Calculated properties

Task: estimate the r²SCAN result for Sc2Ir5Sn (space group Pbam).
Answer: absorptive part ε2 of the interband dielectric function averaged from 800 to 2500 nm 40

Task: estimate the r²SCAN result for Pd4Au3Sn2 (space group C2/m).
Answer: absorptive part ε2 of the interband dielectric function averaged from 800 to 2500 nm 31

Task: estimate the r2SCAN+rVV10 result for Ca7Bi3N2 (space group I4/mmm).
Answer: absorptive part ε2 of the interband dielectric function averaged from 800 to 2500 nm 7.1

Q: What does r²SCAN give for La3Rh2Ge3 (space group Cmcm)?
A: The absorptive part ε2 of the interband dielectric function averaged from 800 to 2500 nm is 32.

Task: estimate the r²SCAN result for RhPdCu (space group P4/nmm).
Answer: absorptive part ε2 of the interband dielectric function averaged from 800 to 2500 nm 79

Task: estimate the r²SCAN result for Zr3NbAl12 (space group P4mm).
Answer: absorptive part ε2 of the interband dielectric function averaged from 800 to 2500 nm 26

Q: What does r²SCAN give for LaTaGe3 (space group P63/mmc)?
A: The absorptive part ε2 of the interband dielectric function averaged from 800 to 2500 nm is 23.

Task: estimate the r²SCAN result for BaZn2Si2 (space group I4/mmm).
Answer: absorptive part ε2 of the interband dielectric function averaged from 800 to 2500 nm 12

Task: estimate the r²SCAN result for Hf3MoAl8 (space group R3m).
Answer: absorptive part ε2 of the interband dielectric function averaged from 800 to 2500 nm 39

Q: What does r²SCAN give for Ba2InGa3Ge4 (space group P-4m2)?
A: The absorptive part ε2 of the interband dielectric function averaged from 800 to 2500 nm is 21.

Task: estimate the r²SCAN result for LaIr2Sn2 (space group P4/nmm).
Answer: absorptive part ε2 of the interband dielectric function averaged from 800 to 2500 nm 33

Task: estimate the r²SCAN result for Zr6AuSb2 (space group P-62m).
Answer: absorptive part ε2 of the interband dielectric function averaged from 800 to 2500 nm 33

Task: estimate the r²SCAN result for Ir2InB (space group Imm2).
Answer: absorptive part ε2 of the interband dielectric function averaged from 800 to 2500 nm 22

Task: estimate the r²SCAN result for Pd9Ag2Sn (space group P4/mmm).
Answer: absorptive part ε2 of the interband dielectric function averaged from 800 to 2500 nm 53

Q: What does r²SCAN give for Ag5Se (space group P-62m)?
A: The absorptive part ε2 of the interband dielectric function averaged from 800 to 2500 nm is 23.

Task: estimate the r²SCAN result for TmRhGe (space group Pnma).
Answer: absorptive part ε2 of the interband dielectric function averaged from 800 to 2500 nm 28

Task: estimate the r²SCAN result for YNiAl4Ge2 (space group R-3m).
Answer: absorptive part ε2 of the interband dielectric function averaged from 800 to 2500 nm 19

Task: estimate the r²SCAN result for LaHfGe (space group I4/mmm).
Answer: absorptive part ε2 of the interband dielectric function averaged from 800 to 2500 nm 19

Q: What does r²SCAN give for ordered TiGe1.5Si0.5 (space group Pmma)?
A: The absorptive part ε2 of the interband dielectric function averaged from 800 to 2500 nm is 29.

Q: What does r²SCAN give for NdIr3B2 (space group P6/mmm)?
A: The absorptive part ε2 of the interband dielectric function averaged from 800 to 2500 nm is 27.

Task: estimate the r²SCAN result for TaCu (space group Pmmn).
Answer: absorptive part ε2 of the interband dielectric function averaged from 800 to 2500 nm 26

Q: What does r²SCAN give for PaSnN (space group P4/nmm)?
A: The absorptive part ε2 of the interband dielectric function averaged from 800 to 2500 nm is 23.

Task: estimate the r2SCAN+rVV10 result for La2MgNiBi (space group P4/mmm).
Answer: absorptive part ε2 of the interband dielectric function averaged from 800 to 2500 nm 17

Task: estimate the r²SCAN result for CsRu2O8 (space group R-3m).
Answer: absorptive part ε2 of the interband dielectric function averaged from 800 to 2500 nm 0.01